Calculated properties

At the r²SCAN+rVV10 level, the potassium silver protactinium selenide K2AgPaSe4 (P2/m) shows an energy above hull of 40 meV/atom, a cohesive energy of 4.12 eV/atom, a density of 5.45 g/cm³ and a formation energy with spin-orbit coupling of -1.288 eV/atom.
At the r²SCAN level, Sn-119 Moessbauer spectrometry of Eu-Cd-Sn compound EuCdSn (P6_3mc) shows an isomer shift against CaSnO3 or SnO2 (Sn) of 1.86 mm/s, a quadrupole splitting (Sn) of -0.12 mm/s, a field gradient Vzz (Sn) of 1.41 ×10²¹ V/m² and a field gradient's asymmetry (Sn) of 0.00.
At the r²SCAN+rVV10 level, C26H24N2O10S2Zn (P-1) shows a field gradient Vzz (N) of -7.39 ×10²¹ V/m², a field gradient's asymmetry (N) of 0.09, a quadrupole coupling size (N) of 3.65 MHz, a highest NQR line (N) of 2.83 MHz, a field gradient Vzz (Zn) of -4.91 ×10²¹ V/m² and a field gradient's asymmetry (Zn) of 0.25.
At the r²SCAN level, the rubidium sodium tungsten oxide RbNa3WO5 (C2/m) shows an electron density of states mass of 12 m_e, an effective density of conduction states at 300 K of 1.1e+21 per cm³, a distance to the next conduction band of 0.00 eV, a hole mass of 7.8 m_e, a hole density of states mass of 8.5 m_e and an effective density of valence states at 300 K of 6.3e+20 per cm³.
At the r²SCAN level, the Nb-Rh compound NbRh3 (Pm-3m) shows a bulk modulus of 274 GPa.
At the r²SCAN level, the Y-Mg-Au compound YMg2Au (F-43m) shows a volume of 21.4 Å³/atom.
According to r²SCAN+rVV10, Hg2OsCl8 (C2/m) has an energy above hull of 50 meV/atom, a cohesive energy of 2.59 eV/atom, a density of 4.91 g/cm³ and a formation energy with spin-orbit coupling of -0.714 eV/atom.
At the r²SCAN level, the yttrium silver tungsten oxide YAgW2O8 (P1) shows an energy above hull of 45 meV/atom, a cohesive energy of 6.23 eV/atom, a density of 7.35 g/cm³ and a formation energy with spin-orbit coupling of -2.417 eV/atom.
According to r²SCAN, the niobium vanadium boride Nb2VB4 (Immm) has a unscreened plasma energy of free electrons of 5.18 eV, a least unscreened plasma energy over polarisations of 4.90 eV, a lowest plasmon of 23.22 eV, a sunlight absorbed by an opaque piece of 42 %, a daylight through a 10 nm film of 22 % and a width of hyperbolic range of 0.00 eV.
According to r²SCAN+rVV10, La5YP6 (C2/m) has a field gradient Vzz (Y) of -0.06 ×10²¹ V/m² and a field gradient's asymmetry (Y) of 0.02.
According to r²SCAN, the yttrium magnesium germanide Y2Mg2Ge3 (C2/m) has a resistivity times mean free path along worst axis of 44.5 ×10⁻¹⁶ Ω m².
According to r²SCAN, the zirconium titanium nitride ZrTiN (Pmmn) has an electrons per atom (filled shells, Zr 4d) of 2.9, a band centre from the Fermi level (filled shells, Zr 4d) of -1.67 eV, an electrons per atom (filled shells, Ti 3d) of 2.6, a band centre from the Fermi level (filled shells, Ti 3d) of -2.69 eV, an electrons per atom (filled shells, N 2p) of 4.1 and a band centre from the Fermi level (filled shells, N 2p) of -5.36 eV.